First-principles data

Within SevenNet-l3i5 (machine-learned potential), Al2InGaTe3Se [Immm, No. 71] (remark: doubtful: the cell and its end members may not have kept one structure) is found to have an energy of mixing from In3GaTe3Se and Al3GaTe3Se in the Immm structure of 31.18 meV/atom.